When a free-standing (111) slab of monoclinic (P21/c) Hf₀.₅Zr₀.₅O₂ with 6 cation layers (Hf and Zr in alternate planes, bare, doped with 1 Ge for Hf per 49 Å² cell, dopants in the second cation layer) is calculated with LDA on r²SCAN+rVV10 geometries (remark: the same calculation in r2SCAN+rVV10 missed its lab check), the segregation energy per Ge atom from the film center, negative if favored is -0.409 eV per Ge.
When Sn on Ta's site in ferroelectric LiTaO3 (R3c) is calculated with DFT-HSE06 (remark: the carriers may be the host's own; a charge may not be stable; the host's gap is unsure; not checked against measurements), the transition level (3+/+) above Ev is 1.01 eV and the transition level (3+/+) below Ec is 4.42 eV.
When the reaction Ir(CH₂CHCH₂)* + O* → Ir* + CH₂CH(CH₂)O* on Ir(100) is calculated with rev-vdW-DF2 (remark: this method puts whole depositions too far uphill), the surface reaction energy ΔE, each adsorbate in its own cell is 0.22 eV.
We ran DD-r²SCAN on a substitutional Mg impurity at the Ti site (MgTi) in anatase TiO₂ (total magnetic moment 1 μB for q = +1 and 0 μB for q = 0) (remark: the same atoms are lower as another defect; such barriers missed their lab check, and real ones can be far lower) and found that its classical activation energy for electron capture at charge +1, from the CC diagram is 0.35 eV.
We ran PBEsol + Landauer transport on bcc Mo asymmetric Σ75 (3 -4 0)/(2 -11 10) GB, 52.2° misorientation, with interstitial N (rank 104 among 147 sites, lowest MLIP energy first, solute density 0.67 nm⁻²) (remark: the same calculation in r2SCAN missed its lab check on pure metals' clean boundaries) and found that its impurity-induced excess boundary resistance (resistance × area) is 0.054 fΩ m², its RA product is 0.960 fΩ m², its 1 − T̄ for electrons incident from the (3 -4 0) grain (T̄ = mean transmission probability) is 54.2 %, its 1 − T̄ for electrons incident from the (2 -11 10) grain (T̄ = mean transmission probability) is 53.5 % and its Landauer–Büttiker conductance per unit area is 0.5609 ×10¹⁵ S/m².
When a stack of α-In2Se3-type In2S3 (fourfold side up), α-In2Se3-type In2S3 (fourfold side down) and α-In2Se3-type In2S3 (fourfold side down) (bottom to top) in AcBbA BaAcB AbBcA stacking (stacking notation starts at the bottom, capitals mark anions) is calculated with rev-vdW-DF2 (remark: not checked against measurements; rough, as the gap is nearly or fully closed; this method probably binds layers somewhat too strongly), the interlayer E_bind (per interface) is 16.05 meV/Å^2.
When the reaction AlCpCl2* → AlCl2* + (Cp)* on Al-terminated Ni2Al3(10-11) is calculated with optB88-vdW//rev-vdW-DF2 (remark: the same calculation in rev-vdW-DF2 missed its lab check), the activation energy from the adsorbed reactant is 0.30 eV and the Ea,app (from the gas-phase reactant) is -2.29 eV.
We ran ωB97X-D3(BJ) on the gas-phase oxidative addition Ru(cod)(CO)₂ + SiH₂Cl₂ → RuH(SiHCl₂)(cod)(CO)₂ (cod: 1,5-cyclooctadiene) and found that its Hirshfeld charge q_Ru in reactant 1 is 0.24 e, its Si–H bond length (reacting bond, second reactant) is 1.47 Å, its BO_Mayer(Si–H) of the reacting bond in reactant 2 is 0.94 and its Hirshfeld (stockholder) charge of silicon in the second reactant is 0.35 e.
When the etch step (*P)2(*PH)InCl → the surface without it + InCl(g) (InCl leaving; once the site has reacted with 1 HCl) on clean InP(110) surface (A = 1.47 nm² per surface cell) is calculated with rev-vdW-DF2//r²SCAN+rVV10 (remark: not checked against measurements), the ΔE to the separated products is 2.20 eV.
We ran LAK on r²SCAN geometries on an O atom (bonded to 4 In; 2.94 Å from the defect) at an O vacancy (charge 0; the missing O was bonded to 4 In; nearest metals In at 2.0 Å, In at 2.0 Å, In at 2.5 Å, In at 2.6 Å and In at 3.3 Å) in amorphous ternary oxide containing indium and zinc in a mole ratio of 2 to 1 (remark: such values missed their lab check; a learned potential made the glass; it may ionize in a larger cell; includes a lasting rearrangement of the glass) and found that its nuclear quadrupole coupling constant C_Q of ¹⁷O is 2.10 MHz.
When an unsupported 0.89-nm-thick nanosheet with (001) faces, made of Cu-Al compound Cu₃Al (Pmmn, orthorhombic) (a shorter than b, 8 atomic layers, Al/Cu-terminated on both faces, cut 0.77 Å above the next Cu layer) is calculated with DFT-r2SCAN, the relaxed interlayer spacing d_1,2 (layers numbered from the top) is 0.593 Å, the relaxed interlayer spacing d_2,3 (layers numbered from the top) is 1.572 Å and the relaxed interlayer spacing d_3,4 (layers numbered from the top) is 0.686 Å.
When ClF₃ adsorbed on the clean La₂O₃(0001) surface of the hexagonal phase (adsorbed as the whole molecule, 0.83 per square nanometre) is calculated with r²SCAN+rVV10 (remark: at best metastable, as a reacted form is lower in r2SCAN+rVV10), the shortest interfacial F-La bond, adsorbate F to substrate La is 2.52 Å, the shortest interfacial Cl-O bond, adsorbate Cl to substrate O is 1.86 Å and the maximum change in Cl–F bond length upon adsorption is 0.172 Å.
When the reaction Al(EtCp)(CH3)* → Al(EtCp)* + CH3* on Al/Ru-terminated RuAl(110) is calculated with harmonic transition-state theory on r²SCAN+rVV10//rev-vdW-DF2 (remark: the same calculation in rev-vdW-DF2 missed its lab check on barriers; the slab's lower magnetic state isn't used), the log10 of the reverse reaction rate per site in s⁻¹ at unit coverages and 300 °C is 7.6.
We ran r²SCAN+rVV10 on the band of the Hf-Cl stretch of Cl bonded to Hf (the higher in wavenumber of 2 such; one mode per cell) at the reacting site after the step S-H* + HfCl4 → S-HfCl3* + HCl on Ge(100)-(2×1):H,SH (one of each per dimer, SH at the same end of every dimer in a row) (A_cell = 1.3 nm²) (remark: the product may have lower forms) and found that its harmonic vibrational frequency is 398 cm⁻¹ and its harmonic frequency ω of the deuterated analog (D for H) is 398 cm⁻¹.
When undissociated screw dislocation with interstitial Li at its core, in GaAs (gallium arsenide) (F-43m, cubic) (Burgers vector 1/2⟨110⟩, line along ⟨110⟩, core structure: glide set, reconstructed with a double period, one defect per 16.0 Å of line) is calculated with HSE06 on r²SCAN geometries (remark: the same calculation in r2SCAN missed its lab check in Si), the Eb to the dislocation (Eb > 0 attractive), EF at midgap, q_core = 0, q_bulk = +1 is 0.56 eV and the defect–dislocation binding energy for q = +1, positive for attraction is 0.50 eV.
When MgZnO₂ (Pmc2₁) with 6.25% Sn substitution for Zn (1.3×10²¹ cm⁻³) (ordered alloy supercell, periodic charge-neutral doping, pristine r2SCAN lattice constants, SOC not included) is calculated with LAK on r²SCAN geometries (remark: not checked against measurements), the calculated forbidden energy gap of the dopant-free host is 2.852 eV and the calculated HOMO–LUMO gap of the doped supercell over the sampled k-points is 1.690 eV.
We ran r²SCAN molecular dynamics on the recoil ejection of HfF5 from the surface of initially bare amorphous HfO2, then modified (O replaced by 2 F: 7.5 per nm²) (kick along the outward normal to the group HfF5 as a whole with ligands that it shared with its neighbours, which has 2 Hf-F and 4 F-Hf bonds to the surface and whose Hf lies 1.82 Å below the highest atom, 1.19 nm² cell at 0 K, one trajectory after a recoil of 16.5 eV) (remark: may be off, as the trajectory didn't conserve energy well; a learned potential made the glass) and found that its potential energy change at 144.4 fs is 7.91 eV, its potential energy change at 170.65 fs is 8.73 eV, its potential energy change at 196.11 fs is 8.92 eV and its potential energy change at 224.36 fs is 8.87 eV.
We ran DFT-r2SCAN on an O atom (bonded to 4 In; 3.84 Å from the defect) at an O vacancy with one H 4.1 Å away (charge +1; as H on metal; the missing O was bonded to 4 In; the metals nearest to the vacant site are In at 2.2 Å, In at 2.3 Å, In at 2.5 Å, In at 2.7 Å and Zn at 2.9 Å) in amorphous ternary oxide containing indium and zinc in a mole ratio of 5 to 1 (remark: not checked against measurements; a learned potential made the glass; without the cell's charged background, about 0.2 eV higher per unit of positive charge; with the core hole its sign may differ) and found that its initial-state oxygen 1s core-electron binding energy minus its mean value in the film without defects is 0.20 eV and its initial-state oxygen 1s core-electron binding energy minus that of the same atom without the defect is 0.12 eV.
When a surface Zr atom (bonded to 6 O, and to N of the adsorbate; 1.5 Å below the adsorbate-free surface's top heavy atom) beside intact adsorbed SiH(NMe2)3 on ZrO₂(-111) (monoclinic, hydroxylated, bridging OH at 4.5 nm⁻²) (at a coverage of 0.75/nm²) is calculated with r²SCAN+rVV10 (remark: a bond of the surface opens), the min. Zr-O bond distance is 2.04 Å, the d_max(Zr–O) is 2.35 Å and the surface–adsorbate Zr–N bond length is 2.60 Å.
We ran DFT-PBEsol on the solute Mo on the (111) surface of Rh (Fm-3m) (unreconstructed, with the B step (close-packed, with a triangular microfacet), on the vicinal (332) surface with terraces 12.3 Å wide, one Mo per 8.0 Å of step, with Mo in place of a top-layer Rh atom at the step's foot) (remark: converged only to about 0.04 eV) and found that its change in work function (Φ − Φ_clean) is 0.07 eV.
When a 5-atom Fe cluster on the bare GaN(10-10) surface (lowest-lying isomer found, unreacted with the support) is calculated with r²SCAN+rVV10 (remark: this method missed its lab check), the energy per atom above the bulk-metal reference is 1.30 eV, the cohesive energy per atom of the adsorbed cluster, including its bonding to the surface, vs. free atoms (positive = bound) is 3.58 eV and the ΔE of fission into supported clusters of size 3 and 2 is 1.65 eV.
When an oxygen vacancy with N added, close to the interface between SiO₂ and Si(001) (model 3) (d_int = 0.4 Å (in a-SiO₂, from interface #1)) is calculated with DFT-r2SCAN (remark: one site in one model; the defect moves or rebonds away from this site; its rebonding leaves an atom further out short of a bond; the same calculation in HSE06 missed its lab check), the thermodynamic charge-state transition energy (+1/0) from the top of the silicon valence band is 0.52 eV.
We ran DD-r²SCAN + one-dimensional multiphonon theory with HSE06 coupling on a P–P defect pair (PSi–PSi) in alpha-quartz SiO₂ (P3₂21, trigonal) (total magnetic moment 0 μB for q = +2 and 1 μB for q = +1) (remark: one charge is never the lowest (negative U); the pair isn't bound at some charges; one vibration describes it poorly; from an extrapolated curve; near or past the s-wave limit, so it only shows fast capture; such values missed their lab check badly, and real capture can be far faster) and found that its direct NMP electron capture cross section, 300 K, charge state +2 is 5.9e-12 cm².
We ran DFT-PBEsol on the band of the Hf-N stretch of N bonded to two C and Hf (mixed with the rock of CH3 bonded to N; symmetric N-C stretch of CH3 bonded to N; 2 modes per cell) at the reacting site after the step Si-H* + HfCp(NMe2)3 → Si-Hf(C5H5)(NMe2)2* + HNMe2 on H-terminated Si(100)-(2×1) (one H per dimer atom) (A_cell = 1.2 nm²) (remark: not checked against measurements; the product may have lower forms) and found that its infrared intensity I⊥ (per cell, field perpendicular to the surface plane) is 0.7 km/mol.